[PBEsol] Ta₄ZrVN₆ [P6̄, no. 174]: phonon-limited resistivity at 300 K = 20.6 μΩ cm
[PBEsol] ordered Ti₀.₅Zr₀.₅B [Amm2, no. 38]: phonon-limited resistivity at 300 K = 24.1 μΩ cm